First-principles data

DFT (r2SCAN) run on Zr3RhAu2Al3 (space group P-62m) finished: optical dielectric constant (real part, 633 nm) = 1.2, imaginary dielectric function ε2(633 nm) = 20
DFT (r2SCAN) run on titanium ruthenium phosphide (Ti3Ru5P4) (space group Pm) finished: optical dielectric constant (real part, 633 nm) = 9.0, imaginary dielectric function ε2(633 nm) = 30